DFT (PBEsol) gives BiAuCu₂Se₄ (I-42m, no. 121) an elastic constant C33 of 85.19 GPa, an elastic constant C44 of 16.48 GPa, a highest zone-centre vibration of the computed cell of 206.4 cm⁻¹ and a Poisson's ratio (Hill average) of 0.416.

r2SCAN meta-GGA predicts that BaV2PdO8 (P-3) (+2% biaxial strain in the (11-20) plane) has a static permittivity of 12.